Computed values

| crystal | symmetry | theory | remark | E$_{form}$ [eV atom⁻¹] |
|---|---|---|---|---|
| CsAuTe$_2$Se | #15 | DFT-PBEsol | - | -0.41 |
| In$_3$GaAl$_2$As$_2$P$_4$ | #8 | SCAN+rVV10 | doubtful: it includes the strain energy of another functional's geometry | -0.44 |
| PdAg$_3$ | #59 | BLYP | - | -0.06 |
| Fr2GeP2 | Ibam | DFT-r2SCAN | - | -0.46 |
| UAsS | #129 | SevenNet-0 (machine-learned potential) | - | -1.17 |
| Co$_2$Ni$_8$Zn | #12 | N12 | doubtful: it includes the strain energy of another functional's geometry | -0.05 |
| La$_3$PSe$_2$ | #71 | r2SCAN+SOC | - | -2.18 |
| lithium niobate-type ZnGeO$_3$ | - | DFT-HSE06 | - | -1.61 |